DFT results

Calculations on gaseous Cr(CO)4(PMe3) (name: tetracarbonyl(trimethylphosphine)chromium) with ωB97X-D3(BJ) yield a largest C-Cr-P angle of 178 degrees.